DFT results

* gaseous InH(NH2)2, name: diamidohydridoindium: PBE0-D3(BJ)//ωB97X-D3(BJ) (remark: not checked against measurements) vertical ionization energy 8.57 eV, adiabatic IE 8.29 eV, adiabatic electron affinity (EA_a) 0.35 eV, E(neutral) − E(anion) at the anion's equilibrium geometry 1.12 eV
* gaseous Zn(NiPr2), name: (diisopropylamido)zinc: r²SCAN-D4//ωB97X-D3(BJ) (remark: not checked against measurements) vertical ionization energy 7.04 eV, electron affinity at the fixed neutral geometry 0.98 eV, adiabatic electron affinity (EA_a) 1.23 eV, E(neutral) − E(anion) at the anion's equilibrium geometry 1.62 eV
* gaseous Si(tBu)Cl2, name: (tert-butyl)dichlorosilicon: CCSD(T)//ωB97X-D3(BJ) (remark: not checked against measurements) vertical ionization energy 8.09 eV, adiabatic IE 7.03 eV, electron affinity at the fixed neutral geometry 1.41 eV, E(neutral) − E(anion) at the anion's equilibrium geometry 2.98 eV
* gaseous InI3, name: indium triiodide: r²SCAN-D4//ωB97X-D3(BJ) (remark: not checked against measurements) vertical ionization energy 9.02 eV, adiabatic IE 9.08 eV, adiabatic electron affinity (EA_a) 2.54 eV
* gaseous NF2, name: nitrogen difluoride: r²SCAN-D4//ωB97X-D3(BJ) (remark: not checked against measurements) vertical ionization energy 12.02 eV, adiabatic IE 11.70 eV, electron affinity at the fixed neutral geometry 0.12 eV, adiabatic electron affinity (EA_a) 0.82 eV, E(neutral) − E(anion) at the anion's equilibrium geometry 1.22 eV
* gaseous TiI4, name: titanium tetraiodide: ωB97M-V//ωB97X-D3(BJ) vertical ionization energy 9.32 eV
* gaseous GeEt2Cl2, name: dichlorodiethylgermane: B2GP-PLYP-D3(BJ)//ωB97X-D3(BJ) (remark: not checked against measurements) vertical ionization energy 10.09 eV, adiabatic IE 9.42 eV, adiabatic electron affinity (EA_a) 0.59 eV, E(neutral) − E(anion) at the anion's equilibrium geometry 2.58 eV
* gaseous RuOF2, name: difluorooxoruthenium: PBE0-D3(BJ)//ωB97X-D3(BJ) (remark: not checked against measurements) vertical ionization energy 10.66 eV, electron affinity at the fixed neutral geometry 2.16 eV, adiabatic electron affinity (EA_a) 2.57 eV, E(neutral) − E(anion) at the anion's equilibrium geometry 2.71 eV
* gaseous CHFBr2, name: dibromofluoromethane: B2GP-PLYP-D3(BJ)//ωB97X-D3(BJ) vertical ionization energy 10.63 eV
* gaseous MoCl4Br, name: bromotetrachloromolybdenum: PBE0-D3(BJ)//ωB97X-D3(BJ) (remark: not checked against measurements) vertical ionization energy 9.14 eV, adiabatic IE 9.08 eV, electron affinity at the fixed neutral geometry 3.73 eV, adiabatic electron affinity (EA_a) 4.12 eV, E(neutral) − E(anion) at the anion's equilibrium geometry 4.23 eV
* gaseous GaFBr, name: bromofluorogallium: ωB97M-V//ωB97X-D3(BJ) (remark: not checked against measurements) vertical ionization energy 9.53 eV, adiabatic IE 8.43 eV, electron affinity at the fixed neutral geometry 2.48 eV, adiabatic electron affinity (EA_a) 3.08 eV, E(neutral) − E(anion) at the anion's equilibrium geometry 3.56 eV
* gaseous GaF(OH)2, name: fluorodihydroxogallium: ωB97M-V//ωB97X-D3(BJ) (remark: not checked against measurements) vertical ionization energy 12.16 eV, adiabatic IE 11.34 eV, electron affinity at the fixed neutral geometry 0.00 eV, adiabatic electron affinity (EA_a) 0.94 eV, E(neutral) − E(anion) at the anion's equilibrium geometry 2.35 eV